Computed values

| compound | space group | case | theory | remark | result |
|---|---|---|---|---|---|
| a-InZnO (In:Zn = 2:1) | - | Zn atom (bonded to 4 O; to 5 O without the defect; 3.70 Å from the defect) at an O vacancy holding two H (charge +2; as one H on metal and a hydroxyl; the missing O was bonded to 4 In; nearest metals In at 2.1 Å, In at 2.3 Å, In at 2.3 Å, In at 2.7 Å and Zn at 3.7 Å) | r²SCAN | such values missed their lab check; a learned potential made the glass | quadrupole coupling C_Q of ⁶⁷Zn 33.3 MHz; field-gradient asymmetry η 0.42 |
| cubic Y2O3 | - | Al–N defect pair (Al_Y–N_O), charge 0, spin 1/2, on the Y site with 6 O at a mean 2.28 Å, about C1 symmetry, nucleus: Y with 5 O at 2.17 to 2.36 Å and 1 N at 2.56 Å, 2.56 Å from the atom with the most spin | DD-PBE0 on HSE06 geometries | the isotropic part lacks core polarization | isotropic ⁸⁹Y hyperfine coupling a -12.8 MHz; axial ⁸⁹Y hyperfine coupling b (A∥ = a + 2b) -3.75 MHz |
| dissociation of Al(CH3)2Cl* into Al(CH3)Cl* and CH3* on the Al/Co-terminated CoAl(110) surface precovered with 17.6 Co atoms per nm² | - | 0.91 nm² cell | r²SCAN+rVV10//rev-vdW-DF2 | the same calculation in rev-vdW-DF2 missed its lab check on clean surfaces' barriers; the energy of spin polarization is rev-vdW-DF2's; no saddle, as the path falls straight to the products; the slab's lower magnetic state isn't used; a reactant or product has no intact minimum; further bonds break past the saddle | energy of the proposed path's top relative to the gas-phase reactant -2.61 eV |
| Sr/Ta co-substituted Pca2₁ HfO2 (Sr on 3.12% of cation sites, Ta on 6.25% of cation sites) | - | stress-free, one quasi-random Hf29Ta2SrO64 cell, single domain, axis 1 the long one and 3 along the polarization as counted from fluorite | LDA | not checked against measurements | piezoelectric constant e33 -1.48 C/m²; piezoelectric constant e31 -1.36 C/m²; piezoelectric constant e32 -1.36 C/m²; piezoelectric constant e15 -0.14 C/m²; piezoelectric constant e24 0.75 C/m² |
| aqueous B(OH)2-OSi(OH)3 + H2O reaction (B-O cleavage, borosilicate glass cluster model) | - | 6 further explicit waters, in pure water, associative path | ωB97M-V/SMD//B3LYP-D4 | this method missed its lab check | Gibbs energy barrier at 25 °C (largest rise from the reactants or any minimum reached first) 41.6 kJ/mol; log10 of the Eyring rate per bond in s⁻¹ (25 °C, in pure water) 5.5 |
| amorphous In-Zn oxide (In:Zn = 1:2) | - | O atom (bonded to 2 In and 2 Zn; 3.11 Å from the defect) at an O vacancy holding one H (charge -1; as H on metal; the missing O was bonded to 4 Zn; nearest metals Zn at 1.6 Å, Zn at 1.6 Å, Zn at 1.8 Å, Zn at 2.1 Å and Zn at 3.3 Å) | LAK on r²SCAN geometries | such values missed their lab check; a learned potential made the glass; it may ionize in a larger cell; metals trap two of the electrons, and in HSE06 such forms are almost never as stable as charge +1 | quadrupole coupling C_Q of ¹⁷O -1.94 MHz |
| GaN | - | Ca–F defect pair (Ca_Ga–F_i), charge -2, Cs symmetry, local vibrational mode: the 5th highest of 8 found about its light atoms, mostly of atoms other than the defect's F, in a phonon gap | r²SCAN | its lab check passed, but had no case like this; further local modes may be missing | harmonic wavenumber 479 cm-1; harmonic wavenumber (¹⁵N in place of ¹⁴N at an N 2.40 Å from the defect's F) 474 cm-1 |
| solid Mn(C17H23)2 (C17H23 has SMILES CC(C)(C)c1c[c-](C(C)(C)C)c2ccccc12) | - | molecular crystal, space group P21/c, 4 formula units per primitive cell | PBE0-D4//rev-vdW-DF2 | the same calculation in rev-vdW-DF2 missed its lab check on differences between like compounds | static sublimation energy (no vibrations) 134.5 kJ/mol; sublimation enthalpy at 298 K (estimated as the static energy minus 2RT) 129.5 kJ/mol; D4 dispersion part of the static sublimation energy 164.1 kJ/mol |
| reaction TiCpCl3* → TiCpCl2* + Cl* on Al-terminated γ-TiAl(110) precovered with 17.5 Al per nm² | - | 1.37 nm² cell | RPBE//rev-vdW-DF2 | - | energy of the transition state relative to the gas-phase reactant 0.17 eV |
| yttrium aluminum garnet (Al5Y3O12) | - | Ag substituting for Y (Ag_Y) | HSE | - | distance from the Ag atom to its nearest neighbour, O (charge -1) 2.22 Å; displacement of the Ag atom from the lattice site (charge -1) 0.16 Å; distance from the Ag atom to its nearest neighbour, O (charge -2) 2.46 Å; displacement of the Ag atom from the lattice site (charge -2) 0.00 Å |
| AlN(0001), with three F for every four top Al atoms | - | C atom (bonded to O, and to Al of the surface) of intact adsorbed CO, coverage 1.00 per nm² | r²SCAN on r²SCAN+rVV10 geometries | the slab has an unscreened polarization field; a bond of the surface opens; less sure, as electrons probably drifted into a level that the hole pulls down | Bader charge of C (with the core hole, counting its charge) 0.74 e; adsorbate's gain of Bader electrons with the core hole (which overstates the charge transfer) 0.55 |
| a-InGaZnO (In:Ga:Zn = 3:2:1) | - | O atom (bonded to 1 In, 1 Ga and 2 Zn at 1.86 to 2.44 Å), defect-free, quenched sample 7 | r²SCAN with semicore states | such values missed their lab check; a learned potential made the glass | quadrupole coupling C_Q of ¹⁷O -1.64 MHz |
| gaseous Ge(SiH3)3 | - | name: tris(silyl)germanium | binary-encounter-Bethe (BEB) theory on Hartree-Fock orbitals with an ωB97M-V threshold | this method missed its lab check | peak total electron-impact ionization cross section 17.1 Å² |
| amorphous silicon oxycarbide with 9% C and no H (modelled as Si42C10O64) | - | reaction Si-C + CH3OH → Si-OCH3 + H-C of one molecule with one Si-C bond, at one 1.92 Å bond picked as typical, with the attacked Si bonded to 2 O and 2 C, and the leaving C to 4 Si at angles of 100°, 110° and 113° to the bond | r²SCAN+rVV10 | this method missed its lab check on reaction energies; the glass is a bond-switching model | free energy of reaction (each gas at 1 bar, 25 °C) 2.46 eV; free energy of reaction (each gas at 1 bar, 400 °C) 3.23 eV; free energy of reaction (each gas at 1 bar, 900 °C) 4.21 eV |
| amorphous-phase In2O3 | - | reaction In-O + HCl → In-Cl + H-O of one molecule with one In-O bond, at one 2.02 Å bond picked for a low product, with the attacked In bonded to 5 O, and the leaving O to 3 In at angles of 91° and 119° to the bond | r²SCAN+rVV10 | a learned potential made the glass; the molecule falls apart with no barrier; the attacked bond doesn't fully break | computed gap of the cell at Γ (in the product) 1.24 eV |
| HfN | Fm-3m | interstitial Nb diffusion | r²SCAN | - | Bader charge of Nb (in the lowest state) 0.62 e; magnetic moment of Nb (in the lowest state) 0 μB; relaxation volume (in the lowest state) 28.3 Å³; shortest Nb-N distance (in the lowest state) 2.06 Å; shortest Nb-Hf distance (in the lowest state) 2.25 Å |
| the reaction MoF6* → MoF5* + F* on Si-terminated Mo3Si(110) precovered with 14.8 H per nm² | - | 1.35 nm² cell | r²SCAN+rVV10//rev-vdW-DF2 | the same calculation in rev-vdW-DF2 missed its lab check on clean surfaces' barriers; it binds differently on the clean surface | energy of the transition state less that on the clean surface, both relative to the gas -0.55 eV |
| monolayer In2SeTe2 in the α-In2Se3 structure with atomic sequence Te–In–Se–In–Te from bottom to top | - | relaxed from a polar start, fourfold metal below and sixfold above | PBEsol with spin-orbit coupling | not checked against measurements | valence band maximum relative to the vacuum above (at Γ) -5.311 eV; conduction band minimum relative to the vacuum above (at Γ) -4.658 eV |
| otherwise clean Si(001)-2×1 with a top layer of Ge | - | reaction SnH2* → SnH* + H* (decomposition of an adsorbed fragment; the group's H moves to a surface Ge atom that is bonded to its site) bridging neighbouring atoms of two dimers in one row (Ge and Ge), 2.36 nm² cell | RPBE//r²SCAN+rVV10 | r2SCAN+rVV10 missed its lab check on barriers; the reference surface relaxed to a lower form | activation barrier 0.53 eV; reverse barrier 0.80 eV |
| the reaction Sc(Me-amd)2* → Sc(Me-amd)* + Me-amd* on Sc/Si-terminated ScSi(010) (axes c < a < b) | - | Me-amd: N,N'-dimethylacetamidinate | harmonic transition-state theory on RPBE//rev-vdW-DF2 | the saddle has no imaginary mode on a rigid slab; the barrier may be too low, as DFT didn't follow the whole path; the saddle is mainly another motion than the bond's breaking | log10 of the forward rate constant in s⁻¹ (200 °C) -14.4; log10 of the forward rate constant in s⁻¹ (300 °C) -9.7; log10 of the forward rate constant in s⁻¹ (400 °C) -6.4; log10 of the backward rate constant in s⁻¹ (300 °C, per site at unit coverages) -2.9 |
| platinum cluster (n = 4) on a bare RuAl(110) substrate | - | lowest form found, unreacted with the surface | GGA-PBEsol | the same calculation in r2SCAN+rVV10 missed its lab check; a larger cell may hold a lower, longer shape; the program warned about an electronic state | binding energy per atom against free atoms (positive if bound) 6.29 eV |
| the aqueous cleavage of the Hf-N bond of Hf(NH2)3-NHHf(NH2)3 (a cluster model of a nitrogen-rich nitride of Hf) by OH⁻ | - | 3 further explicit waters, etchant at 1 mol/L, hydrolysis | ωB97M-V/SMD//B3LYP-D4 | this method missed its lab check; the metal has fewer neighbors than in many solids, so may react far more easily than its film; the metal may hold too few waters; ωB97M-V's barriers on metals are below measured ones; forms with a further bridge, which can be much lower, were left out | Gibbs energy barrier at 25 °C (largest rise from the reactants or any minimum reached first) 59.6 kJ/mol; log10 of the Eyring rate per bond in s⁻¹ (25 °C, 1 mol/L of etchant) 2.4 |
| CH2 adsorbed on the (111) surface of iridium precovered with 1.9 hfac per nm² | - | 1.61 nm² cell, hfac: hexafluoroacetylacetonate | r²SCAN+rVV10//rev-vdW-DF2 | the same calculation in rev-vdW-DF2 missed its lab check on clean surfaces | formation energy (against CH4(g) and H2(g)) 0.65 eV |
| SiH2(NEt2)2 adsorbed on bare hexagonal La2O3(0001) | - | coverage 0.62 per nm², intact | r²SCAN+rVV10 | - | deformation energy of the surface 0.50 eV; deformation energy of the adsorbate 1.91 eV; interaction energy of the deformed adsorbate and surface -4.35 eV; nonlocal dispersion term of the adsorption energy -0.82 eV |
| excess Sb atom in non-crystalline W64B20N16 | - | relaxed from the largest voids, mean over sites | r²SCAN | a learned potential made the glass | Bader charge of Sb (at the easiest hop's saddle) -0.10 e; Bader volume of Sb (at the easiest hop's saddle) 21.0 Å³; magnetic moment of Sb (at the easiest hop's saddle) 0 μB; distance from Sb to its nearest atom (at the easiest hop's saddle) 2.40 Å |
| Nb_2 cluster on monolayer WS2 | - | unreacted with the surface | GGA-PBEsol | the same calculation in r2SCAN+rVV10 missed its lab check | energy of the heaped or upright form less the flat-lying form 1.42 eV |
| bare Mo(110) | - | O atom (bonded to H and Si, and to Mo of the surface) of intact adsorbed SiMe3(OH), coverage 0.89 per nm² | r²SCAN on r²SCAN+rVV10 geometries | - | Bader charge of O (ground state) -1.49 e; Bader charge of O (with the core hole, counting its charge) -1.06 e; adsorbate's gain of Bader electrons with the core hole (which overstates the charge transfer) 0.47 |
| sapphire (Al2O3) | - | Pd substituting for Al (Pd_Al), charge 0, spin 1/2, about C1 symmetry, nucleus: O with 4 Al at 1.83 to 2.01 Å, 4.24 Å from the atom with the most spin | HSE | - | principal ¹⁷O hyperfine value (smallest in size) -3.31 MHz; principal ¹⁷O hyperfine value (middle in size) -3.40 MHz; principal ¹⁷O hyperfine value (largest in size) -7.03 MHz; core-polarization part of the isotropic ¹⁷O hyperfine coupling 0.84 MHz |
| a-InGaZnO (In:Ga:Zn = 2:1:1) | - | Zn atom (with a share of the trapped electrons; neighbours O at 1.93, 1.94 and 2.04 Å; nearest metal Zn at 2.83 Å; 1.55 Å from the defect) at an O vacancy (charge 0; the missing O was bonded to 3 In and 1 Zn; nearest metals Zn at 1.5 Å, In at 2.1 Å, In at 2.1 Å, In at 2.6 Å and In at 3.5 Å) | LAK on r²SCAN geometries | such values missed their lab check; a learned potential made the glass; it may ionize in a larger cell | quadrupole coupling C_Q of ⁶⁷Zn -16.4 MHz; field-gradient asymmetry η 0.70 |
| formation of [Ce(C2H4O7P2)(H2O)4]⁻ from [Ce(C2H5O7P2)(H2O)6] in aqueous solution with release of 2 H2O and one H⁺ | - | ligand, in any protonation state: 1-hydroxyethane-1,1-diphosphonate | LC-ωPBE-D3(BJ)/SMD//B3LYP-D4 with no outer waters and a literature proton hydration energy | the same calculation in ωB97M-V/SMD missed its lab check; the method's mean absolute error on like measurements is 4.1 log units | pKa at 25 °C 10.5 |
| excess Ag atom in non-crystalline Ta2O5 | - | charge -1, Fermi level at mid-gap, mean over cells' lowest sites | r²SCAN+rVV10 on r²SCAN geometries | not checked against measurements; a learned potential made the glass; the glass settled further in some cells; charge or spin leaves the guest in some cells | solution energy (against bulk Ag) 3.33 eV; solution energy (against a free Ag atom) 0.16 eV |
| an interstitial H2 molecule in amorphous Ga-Zn oxide (Ga:Zn = 5:1) | - | mean over sites beside voids | HSE06 + transition-state theory with r²SCAN prefactors | a learned potential made the glass; not checked against measurements | log10 of the lowest-barrier hop's rate per second (charge 0, from H2 to one H on metal and a hydroxyl, at 100 °C) 0.5 |